| Compound | Symmetry | Theory | Result |
|---|---|---|---|
| Na₄InRh₃O₈ | R3̄m, rhombohedral | DFT (r2SCAN) | avg. Bader vol. (Na) 7.6 Å^3; avg. Bader vol. (In) 11.5 Å^3; avg. Bader vol. (Rh) 12.5 Å^3; avg. Bader vol. (O) 12.3 Å^3 |
| C3H10Br3NSn | P21 | r²SCAN+rVV10 | minimum nitrogen–hydrogen bond distance d_min 1.03 Å; minimum hydrogen–carbon bond distance d_min 1.09 Å; minimum tin–bromine bond distance d_min 2.69 Å |
| BaAgAmS3 | C2/m | r²SCAN+rVV10 | plasma energy ħω_p 1.10 eV; Fermi-surface rms average of vF 1.84 ×10⁵ m/s; ρ0λ product 79.7 ×10⁻¹⁶ Ω m²; lowest plasma frequency ωp 0.38 eV; maximum plasma frequency 1.65 eV; best-axis ρλ 36.3 ×10⁻¹⁶ Ω m² |
| C₁₀H₁₄ClMnN₅O₅ | P1̄, triclinic | r²SCAN+rVV10 | second-order elastic constant C45 0.5 GPa; second-order elastic constant C46 1.1 GPa; second-order elastic constant C56 1.2 GPa |
| MgCu₈ | I4/mmm, tetragonal | DFT (r2SCAN) | Cu–Cu nearest-neighbor distance 2.50 Å; minimum magnesium–copper bond distance d_min 2.61 Å |
| Ca2Au4InGe3 | P-4m2 | DFT (r2SCAN) | minimum gold–germanium bond distance d_min 2.47 Å; minimum gold–indium bond distance d_min 2.74 Å; minimum calcium–germanium bond distance d_min 3.28 Å |
| BaSr₂Mn₂Si₄O₁₄ | C2, monoclinic | hybrid DFT (HSE06) | calculated min. direct gap 3.60 eV |
| Sr₂Nb₂O₅N | P4/mmm, tetragonal | DFT (r2SCAN) | plasma energy ħω_p 3.71 eV; Fermi-surface rms average of vF 5.99 ×10⁵ m/s; ρ0λ product 21.4 ×10⁻¹⁶ Ω m²; lowest plasma frequency ωp 3.64 eV; maximum plasma frequency 3.74 eV; best-axis ρλ 21.3 ×10⁻¹⁶ Ω m² |
| Pb₂CdO₂F₂ | C2/m, monoclinic | r²SCAN+rVV10 | absolute value of eQV_zz/h at the oxygen nucleus 1.19 MHz; highest-frequency O NQR line 0.348 MHz; Vzz(F) -1.49 ×10²¹ V/m²; (Vxx − Vyy)/Vzz at the F site 0.30 |
| MgInGa | F-43m | DFT (r2SCAN) | heat of formation -0.1 eV per atom |
| Zr₄CoGe | P4/mcc, tetragonal | DFT (r2SCAN) | Zr 4d partial density of states at the Fermi level per eV per Zr atom 0.99; Co 3d partial density of states at the Fermi level per eV per Co atom 0.72; Ge 4s partial density of states at the Fermi level per eV per Ge atom 0.028; Ge 4p partial density of states at the Fermi level per eV per Ge atom 0.20 |
| Ba₃V₂S₇ | P6₃, hexagonal | r²SCAN+rVV10 | average Bader charge of Ba 1.51 e; average Bader charge of V 1.57 e; average Bader charge of S -1.10 e |
| FePt₃ | I4/mmm, tetragonal | DFT (r2SCAN) | mean imaginary part of the interband dielectric function from 800 to 2500 nm 54 |
| VFe₂Pt₂ | C2/m, monoclinic | DFT (r2SCAN) | second-order elastic constant C44 112 GPa; second-order elastic constant C55 63.9 GPa; second-order elastic constant C66 127 GPa; second-order elastic constant C15 26.7 GPa; second-order elastic constant C25 -27.9 GPa; second-order elastic constant C35 -13.3 GPa |
| CsGd₂CuSeS₃ | Cmcm, orthorhombic | r²SCAN+rVV10 | n(Cs 5p) per atom summed over filled states 6.0; centroid of the occupied Cs 5p PDOS (E_VBM = 0) -8.04 eV; n(Gd 5d) per atom summed over filled states 1.9; n(Gd 4f) per atom summed over filled states 7.1; centroid of the occupied Gd 4f PDOS (E_VBM = 0) -4.90 eV; n(Cu 3d) per atom summed over filled states 9.7 |
| C₁₆H₂₄N₂NiO₁₀S₂ | P1̄, triclinic | r²SCAN+rVV10 | n(N 2p) per atom summed over filled states 2.2; centroid of the occupied N 2p PDOS (E_VBM = 0) -6.73 eV; n(H 1s) per atom summed over filled states 0.6; centroid of the occupied H 1s PDOS (E_VBM = 0) -6.38 eV; n(Ni 3d) per atom summed over filled states 8.2; centroid of the occupied Ni 3d PDOS (E_VBM = 0) -1.17 eV |
| La₂₁Cr₈C₁₂Sb₇ | Fm3̄m, cubic | DFT (r2SCAN) | density of states at the Fermi energy including spin-orbit interaction 0.63 per eV per atom |
| La₂Rh₅Zn₂Sn | P4/mbm, tetragonal | DFT (r2SCAN) | absolute value of eQV_zz/h at the zinc nucleus 18.2 MHz; highest-frequency Zn NQR line 5.29 MHz; Vzz(Sn) 4.42 ×10²¹ V/m²; (Vxx − Vyy)/Vzz at the Sn site 0.00 |
| MoRhIr₂ | Amm2, orthorhombic | DFT (r2SCAN) | mean atomic volume 14 Å^3/atom |
| LiIn(IO₃)₄ | P1̄, triclinic | r²SCAN+rVV10 | second-order elastic constant C11 61.3 GPa; second-order elastic constant C12 27.2 GPa; second-order elastic constant C13 21.1 GPa; second-order elastic constant C22 73.6 GPa; second-order elastic constant C23 28.8 GPa; second-order elastic constant C33 83.0 GPa |
| YMg₄S₅ | I4/mmm, tetragonal | DFT (r2SCAN) | avg. Bader vol. (Y) 14.4 Å^3; avg. Bader vol. (Mg) 5.8 Å^3; avg. Bader vol. (S) 29.7 Å^3 |
| Sc₆Ru₅Pt | Cmmm, orthorhombic | DFT (r2SCAN) | small-sphere absorption in water over the 400–700 nm range 16 μm²/μm³; small-sphere absorption in water over the 700–1350 nm range 8.7 μm²/μm³ |
| TiNi₂Al₃ | P4/mmm, tetragonal | DFT (r2SCAN) | hyperbolic bandwidth 0.00 eV; mean imaginary part of the interband dielectric function from 800 to 2500 nm 33 |
| K₂InSi₄O₁₀(OH) | P2₁/m, monoclinic | DFT (r2SCAN) | electron effective mass along the b axis 0.49 m0; effective mass mn* for electrons 8° away from [101̄] 0.51 m0; effective mass mn* for electrons 9° away from [101] 0.53 m0 |